In0.5Ga0.5As0.9375Sb0.0625/In0.5Ga0.5As on InP(001) was studied in HSE06 + spin-orbit coupling, where its band offset CBM(In0.5Ga0.5As) − CBM(In0.5Ga0.5As0.9375Sb0.0625) equals 0.00222 eV, its band offset VBM(In0.5Ga0.5As0.9375Sb0.0625) − VBM(In0.5Ga0.5As) equals 0.0872 eV, its computed energy gap of In0.5Ga0.5As0.9375Sb0.0625 equals 0.562 eV and its computed energy gap of In0.5Ga0.5As equals 0.652 eV.

the In0.25Al0.125Ga0.625As/Al0.875Ga0.125As heterojunction (substrate: GaAs(001)) was studied in HSE06 + spin-orbit coupling, where its band offset CBM(Al0.875Ga0.125As) − CBM(In0.25Al0.125Ga0.625As) equals 0.279 eV, its band offset VBM(In0.25Al0.125Ga0.625As) − VBM(Al0.875Ga0.125As) equals 0.530 eV, its computed energy gap of In0.25Al0.125Ga0.625As equals 1.16 eV and its computed energy gap of Al0.875Ga0.125As equals 1.96 eV.

Within HSE06 + spin-orbit coupling, the Al0.5Ga0.5As0.8125P0.1875/Al0.75Ga0.25As heterojunction (substrate: GaAs(001)) is found to have a band offset CBM(Al0.75Ga0.25As) − CBM(Al0.5Ga0.5As0.8125P0.1875) of -0.0260 eV, a band offset VBM(Al0.5Ga0.5As0.8125P0.1875) − VBM(Al0.75Ga0.25As) of 0.0754 eV, a computed energy gap of Al0.5Ga0.5As0.8125P0.1875 of 1.91 eV and a computed energy gap of Al0.75Ga0.25As of 1.96 eV.

the gallium antimonide/In0.1875Al0.8125As0.25Sb0.75 heterojunction (substrate: GaSb(001)) was studied in HSE06 + spin-orbit coupling, where its band offset CBM(In0.1875Al0.8125As0.25Sb0.75) − CBM(GaSb) equals 0.391 eV, its band offset VBM(GaSb) − VBM(In0.1875Al0.8125As0.25Sb0.75) equals 0.480 eV, its computed energy gap of GaSb equals 0.589 eV and its computed energy gap of In0.1875Al0.8125As0.25Sb0.75 equals 1.46 eV.